Compound	Symmetry	Case	Functional	Remark	Fermi-contact hyperfine coupling a for silicon-29 [MHz]	Anisotropic HF interaction constant b for ²⁹Si (defined by A∥ = a + 2b) [MHz]
Si	-	Cr_i–In_Si pair, charge +1, spin 2, about Cs symmetry, nucleus: Si with 4 Si at 2.32 to 2.42 Å and 1 Cr at 2.52 Å, 2.52 Å from the atom with the most spin, mean of 2 alike	DD-PBE0 on HSE06 geometries	the isotropic part lacks core polarization	7.04	1.12
hexagonal La2O3	P-3m1	Si on La's site, charge 0, spin 1/2, about Cs symmetry, nucleus: Si with 4 O at 1.65 to 1.68 Å, part of the defect, 3.95 Å from the atom with the most spin	r2SCAN on HSE06 geometries	this charge is never the stable one; probably depends on the cell's size; the isotropic part lacks core polarization	-15.2	-0.37
4H-SiC	-	F_C–Be_Si pair, 4H polytype, charge 0, spin 1/2, on the hexagonal site of Si and the quasi-cubic site of C, about C1 symmetry, nucleus: Si with 4 C at 1.88 to 1.89 Å, 2.91 Å from the atom with the most spin	DD-PBE0 on HSE06 geometries	this charge is never the stable one; the isotropic part lacks core polarization	-34.1	-1.96
β-Si3N4	P63/m	Ti_Si–P_Si pair, charge 0, spin 1/2, about C1 symmetry, nucleus: Si with 4 N at 1.68 to 1.74 Å, 3.13 Å from the atom with the most spin	PBEsol on HSE06 geometries	the isotropic part lacks core polarization	-16.4	-1.22
hafnon (HfSiO4)	-	vanadium on the hafnium site, charge -2, spin 3/2, about C2v symmetry, nucleus: Si with 4 O at 1.60 to 1.64 Å, 3.73 Å from the atom with the most spin, mean of 2 alike	r2SCAN on HSE06 geometries	the isotropic part lacks core polarization	-6.34	-0.49
quartz (SiO2)	P3221	Li_i–Ge_Si pair, charge 0, spin 1/2, about C1 symmetry, nucleus: Si with 4 O at 1.61 to 1.63 Å, 3.3 Å from the atom with the most spin	r2SCAN on HSE06 geometries	this charge is never the stable one; the isotropic part lacks core polarization	-10.3	-0.60
Ga1 N1	-	Si_Ga–Li_Ga pair, charge +1, spin 1, about C1 symmetry, nucleus: Si with 4 N at 1.73 to 1.80 Å, part of the defect, 3.87 Å from the atom with the most spin	PBEsol on HSE06 geometries	the isotropic part lacks core polarization	1.17	-0.12
zincblende Si0.5Ge0.5	-	Pd_Si, an ordered alloy, charge +1, spin 1/2, about C3v symmetry, nucleus: Si with 4 Ge at 2.40 Å, 10.02 Å from the atom with the most spin, mean of 3 alike	r2SCAN on HSE06 geometries	sensitive to the k-mesh; rough, as it's sensitive to the k-mesh; the isotropic part lacks core polarization	-4.63	-1.20
sinoite (Si2N2O)	-	N_O–B_Si pair, charge +1, spin 1/2, about C1 symmetry, nucleus: Si with 1 O at 1.60 Å and 3 N at 1.69 to 1.83 Å, 2.74 Å from the atom with the most spin	r2SCAN on HSE06 geometries	the isotropic part lacks core polarization	-32.6	-3.46
Ga1 P1	-	Si_Ga–N_P pair, charge 0, spin 1/2, about Cs symmetry, nucleus: Si with 1 N at 1.83 Å and 3 P at 2.32 to 2.33 Å, part of the defect and with the most spin	HSE	probably depends on the cell's size; the isotropic part lacks core polarization	-265	-3.09
Al1 N1	-	Zr_Al–Si_Al pair, charge +1, spin 1/2, about C1 symmetry, nucleus: Si with 4 N at 1.73 to 1.79 Å, part of the defect, 3.25 Å from the atom with the most spin	DD-PBE0 on HSE06 geometries	the isotropic part lacks core polarization	-34.7	-1.90
O4 Si1 Zr1	I41/amd	N_O–F_O pair, charge +1, spin 1/2, about Cs symmetry, nucleus: Si with 3 O at 1.62 to 1.63 Å and 1 N at 1.74 Å, 1.74 Å from the atom with the most spin	DD-PBE0 on HSE06 geometries	the isotropic part lacks core polarization	33.7	1.01